C6H6 on Mo(110), A = 1.75 nm²; r2SCAN+rVV10//rev-vdW-DF2 (remark: not checked against measurements; at best metastable in rev-vdW-DF2; a forced packing, past saturation); average binding energy per adsorbate at 3.4 per nm², with negative meaning bound -1.63 eV
an adlayer of chd on Ru(0001), 1.02 nm² cell, chd: 1,3-cyclohexadiene; RPBE//rev-vdW-DF2 (remark: not checked against measurements); average binding energy per adsorbate at 2.0 per nm², with negative meaning bound -0.47 eV; average binding energy per adsorbate at 2.9 per nm², with negative meaning bound -0.14 eV